Simulation summary

DFT-r2SCAN gives SnGa6Zn2 (P4/mmm) a PDOS(EF) of zinc 3d orbitals per eV per atom of Zn of 0.010, a PDOS(EF) of gallium 4s orbitals per eV per atom of Ga of 0.10, a PDOS(EF) of gallium 4p orbitals per eV per atom of Ga of 0.23, a PDOS(EF) of tin 5s orbitals per eV per atom of Sn of 0.045 and a PDOS(EF) of tin 5p orbitals per eV per atom of Sn of 0.52.

DFT-r2SCAN gives CuCoS4 (P2/m) a PDOS(EF) of copper 3d orbitals per eV per atom of Cu of 0.37, a PDOS(EF) of cobalt 3d orbitals per eV per atom of Co of 0.67 and a PDOS(EF) of sulfur 3p orbitals per eV per atom of S of 0.30.